H-covered Si(110) surface, apart from the reacting sites, reaction SiH3Cl(g) → SiH2Cl* + H* (dissociative adsorption) at two top atoms that face each other across a trough (bare Si and bare Si), 1.25 nm² cell by transition-state theory on RPBE//r²SCAN+rVV10 (remark: r2SCAN+rVV10 missed its lab check on barriers) => log10 of the rate of crossing the barrier in s⁻¹ (from the gas at 1 Torr, per free site, 400 °C) -1.1, log10 of the rate of crossing the barrier in s⁻¹ (from the gas at 1 Torr, per free site, 600 °C) -0.3, log10 of the rate of crossing the barrier in s⁻¹ (from the gas at 1 Torr, per free site, 800 °C) 0.4, log10 of the rate of crossing the barrier in s⁻¹ (from the gas at 1 Torr, per free site, 1000 °C) 0.8
H-covered Ge(110) surface, apart from the reacting sites, reaction GeH3SiH3(g) → GeH2SiH3* + H* (dissociative adsorption) at two bonded surface atoms (bare Ge and bare Ge), 1.36 nm² cell by transition-state theory on rev-vdW-DF2//r²SCAN+rVV10 (remark: r2SCAN+rVV10 missed its lab check on barriers) => log10 of the rate of crossing the barrier in s⁻¹ (from the gas at 1 Torr, per free site, 300 °C) -2.3, log10 of the rate of crossing the barrier in s⁻¹ (from the gas at 1 Torr, per free site, 400 °C) -1.7, log10 of the rate of crossing the barrier in s⁻¹ (from the gas at 1 Torr, per free site, 500 °C) -1.3, log10 of the rate constant of crossing the barrier in s⁻¹ (from the adsorbed state, 300 °C) 5.8, log10 of the rate constant of crossing the barrier in s⁻¹ (from the adsorbed state, 400 °C) 6.7, log10 of the rate constant of crossing the barrier in s⁻¹ (from the adsorbed state, 500 °C) 7.4
α-cristobalite SiO2(101) with a surface chlorine density of 4.9 nm⁻², etch step (*O)3SiCl + HF(g) → (*O)2SiClF + *OH (HF breaking the Si-O back bond), 1.63 nm² cell by transition-state theory on r²SCAN+rVV10 (remark: this method missed its lab check on barriers) => log10 of the rate of crossing the barrier in s⁻¹ (from the gas at 1 Torr, per free site, 25 °C) -13.8, log10 of the rate of crossing the barrier in s⁻¹ (from the gas at 1 Torr, per free site, 250 °C) -6.9, log10 of the rate of crossing the barrier in s⁻¹ (from the gas at 1 Torr, per free site, 600 °C) -3.1, log10 of the rate constant of crossing the barrier in s⁻¹ (from the adsorbed state, 25 °C) -8.5, log10 of the rate constant of crossing the barrier in s⁻¹ (from the adsorbed state, 250 °C) 0.1, log10 of the rate constant of crossing the barrier in s⁻¹ (from the adsorbed state, 600 °C) 4.7